First-principles data

With HSE06 on r²SCAN geometries, we obtain for an O atom (bonded to 2 In and 2 Zn; 3.14 Å from the defect) at an O vacancy (charge 0; the missing O was bonded to 2 In and 2 Zn; nearest metals In at 2.0 Å, In at 2.2 Å, Zn at 2.6 Å, Zn at 3.1 Å and In at 3.7 Å) in amorphous indium gallium zinc oxide with an atomic ratio of In:Ga:Zn = 2:1:2 (remark: such values missed their lab check; a learned potential made the glass; it may ionize in a larger cell) a quadrupole coupling C_Q of ¹⁷O of 2.29 MHz.
With LAK on r²SCAN geometries, we obtain for an O atom (bonded to 2 Ga and 1 Zn at 1.87 to 1.90 Å) in amorphous Ga-Zn mixed oxide with a molar Ga-to-Zn ratio of 2:1 (defect-free, quenched sample 2) (remark: such values missed their lab check; a learned potential made the glass) a quadrupole coupling C_Q of ¹⁷O of 4.65 MHz.
With LAK on r²SCAN geometries, we obtain for an O atom (bonded to 2 In and 1 Zn; 2.97 Å from the defect) at an O vacancy holding two H (charge +2; as one H on metal and a hydroxyl; the missing O was bonded to 2 In, 1 Ga and 1 Zn; nearest metals In at 2.0 Å, Zn at 2.1 Å, Ga at 2.3 Å, In at 2.8 Å and Zn at 3.2 Å) in non-crystalline InGaZnO4 (remark: such values missed their lab check; a learned potential made the glass) a quadrupole coupling C_Q of ¹⁷O of 5.04 MHz.
Calculations on an O atom (bonded to 1 In, 1 Ga and 1 Zn; 2.68 Å from the defect) at interstitial H (charge +1; as a hydroxyl; nearest metals Ga at 2.5 Å, Ga at 2.6 Å, In at 2.9 Å, In at 3.3 Å and Zn at 3.5 Å) in amorphous indium gallium zinc oxide with an atomic ratio of In:Ga:Zn = 1:3:2 with HSE06 on r²SCAN geometries (remark: such values missed their lab check; a learned potential made the glass) yield a quadrupole coupling C_Q of ¹⁷O of 5.46 MHz.
With LAK on r²SCAN geometries, we obtain for an O atom (bonded to 4 Ga; 2.96 Å from the defect) at an O vacancy holding one H (charge -1; as H on metal; the missing O was bonded to 3 Ga; nearest metals Ga at 1.7 Å, Ga at 1.9 Å, Ga at 2.2 Å, Ga at 2.7 Å and Ga at 3.2 Å) in non-crystalline Ga2O3 (remark: such values missed their lab check; a learned potential made the glass; metals trap two of the electrons, and in HSE06 such forms are almost never as stable as charge +1; the sign means little, as η is near 1) a quadrupole coupling C_Q of ¹⁷O of -2.13 MHz.
With HSE06 on r²SCAN geometries, we obtain for an O atom (bonded to 2 Ga and 1 Zn at 1.83 to 2.00 Å) (the lower in coupling of 2 such) in amorphous Ga-Zn oxide (Ga:Zn = 1:1) (defect-free, quenched sample 1) (remark: such values missed their lab check; a learned potential made the glass) a quadrupole coupling C_Q of ¹⁷O of 5.37 MHz.
Calculations on an O atom (bonded to 1 In and 2 Ga; 2.89 Å from the defect) at an O vacancy holding one H (charge +1; as H on metal; the missing O was bonded to 2 In and 2 Ga; nearest metals Ga at 1.8 Å, Ga at 2.1 Å, In at 2.5 Å, In at 2.5 Å and Zn at 3.2 Å) in amorphous indium gallium zinc oxide with an atomic ratio of In:Ga:Zn = 4:2:3 with HSE06 on r²SCAN geometries (remark: such values missed their lab check; a learned potential made the glass; the sign means little, as η is near 1) yield a quadrupole coupling C_Q of ¹⁷O of 4.28 MHz.
Calculations on an O atom (bonded to 1 In, 1 Ga and 1 Zn at 1.82 to 2.10 Å) in amorphous indium gallium zinc oxide with an atomic ratio of In:Ga:Zn = 2:3:1 (defect-free, quenched sample 1) with r2SCAN (remark: such values missed their lab check; a learned potential made the glass) yield a quadrupole coupling C_Q of ¹⁷O of 3.83 MHz and a field-gradient asymmetry η of 0.81.
Calculations on an O atom (of a hydroxyl; neighbours Zn at 2.01 Å (which has 4 O), In at 2.15 Å (5 O), In at 2.23 Å (7 O); H at 0.997 Å; 1.0 Å from the defect) at interstitial H (charge -1; as a hydroxyl; nearest metals Zn at 2.4 Å, Zn at 2.5 Å, In at 2.5 Å, In at 2.6 Å and In at 2.7 Å) in amorphous In-Zn mixed oxide with a molar In-to-Zn ratio of 1:1 with r2SCAN (remark: such values missed their lab check; a learned potential made the glass; it may ionize in a larger cell; metals trap two of the electrons, and in HSE06 such forms are almost never as stable as charge +1; includes a lasting rearrangement of the glass) yield a quadrupole coupling C_Q of ¹⁷O of -4.01 MHz and a field-gradient asymmetry η of 0.54.
With LAK on r²SCAN geometries, we obtain for an O atom (bonded to 3 In and 1 Ga; 3.93 Å from the defect) at an O vacancy holding one H (charge -1; as H on metal; the missing O was bonded to 2 In and 2 Zn; nearest metals Ga at 1.6 Å, In at 1.6 Å, Zn at 2.1 Å, Ga at 3.2 Å and Zn at 3.4 Å) in amorphous In-Ga-Zn oxide (In:Ga:Zn = 3:1:1) (remark: such values missed their lab check; a learned potential made the glass; it may ionize in a larger cell; metals trap two of the electrons, and in HSE06 such forms are almost never as stable as charge +1) a quadrupole coupling C_Q of ¹⁷O of 1.49 MHz.
With r²SCAN with semicore states, we obtain for an O atom (bonded to 4 In at 2.07 to 2.32 Å) in amorphous indium gallium zinc oxide with an atomic ratio of In:Ga:Zn = 5:1:6 (defect-free, quenched sample 3) (remark: such values missed their lab check; a learned potential made the glass; the sign means little, as η is near 1) a quadrupole coupling C_Q of ¹⁷O of -1.66 MHz.
Calculations on an O atom (bonded to 1 In and 2 Ga; 3.47 Å from the defect) at interstitial H (charge +1; as a hydroxyl; nearest metals Ga at 2.3 Å, Ga at 2.4 Å, Ga at 2.5 Å, Ga at 2.8 Å and Ga at 3.4 Å) in amorphous In-Ga mixed oxide with a molar In-to-Ga ratio of 1:5 with LAK on r²SCAN geometries (remark: such values missed their lab check; a learned potential made the glass; includes a lasting rearrangement of the glass) yield a quadrupole coupling C_Q of ¹⁷O of 3.98 MHz.
With HSE06 on r²SCAN geometries, we obtain for an O atom (bonded to 2 In and 1 Ga; 2.68 Å from the defect) at an O vacancy holding one H (charge +1; as H on metal; the missing O was bonded to 4 In; nearest metals In at 2.1 Å, In at 2.2 Å, In at 2.3 Å, Ga at 3.3 Å and In at 3.6 Å) in amorphous In-Ga mixed oxide with a molar In-to-Ga ratio of 1:2 (remark: such values missed their lab check; a learned potential made the glass) a quadrupole coupling C_Q of ¹⁷O of 4.10 MHz.
With LAK on r²SCAN geometries, we obtain for an O atom (bonded to 1 Ga and 3 Zn; 2.87 Å from the defect) at interstitial H (charge -1; as a hydroxyl; nearest metals Zn at 2.4 Å, Zn at 2.4 Å, Zn at 2.6 Å, Zn at 2.6 Å and Zn at 2.7 Å) in amorphous Ga-Zn mixed oxide with a molar Ga-to-Zn ratio of 1:5 (remark: such values missed their lab check; a learned potential made the glass; metals trap two of the electrons, and in HSE06 such forms are almost never as stable as charge +1; includes a lasting rearrangement of the glass) a quadrupole coupling C_Q of ¹⁷O of -1.61 MHz.
Calculations on an O atom (bonded to 1 In and 3 Zn at 1.92 to 2.33 Å) in amorphous In-Zn mixed oxide with a molar In-to-Zn ratio of 1:3 (defect-free, quenched sample 3) with r2SCAN (remark: such values missed their lab check; a learned potential made the glass) yield a quadrupole coupling C_Q of ¹⁷O of 1.91 MHz and a field-gradient asymmetry η of 0.38.
Calculations on an O atom (bonded to 1 In, 1 Ga and 1 Zn at 1.84 to 2.03 Å) in amorphous In-Ga-Zn oxide (In:Ga:Zn = 2:1:1) (defect-free, quenched sample 3) with LAK on r²SCAN geometries (remark: such values missed their lab check; a learned potential made the glass) yield a quadrupole coupling C_Q of ¹⁷O of 3.44 MHz.